ordered Ta$_{0.5}$Nb$_{0.5}$CoSi$_{0.5}$Ge$_{0.5}$ [I$\bar{4}$, #82] by PET-OMat-S (machine-learned potential) → atomic volume 15.2 A^3/atom